DFT results

r2SCAN gives the (010) surface of Ta2VRe2 in Cmcm an E_vac − E_F of 4.01 eV.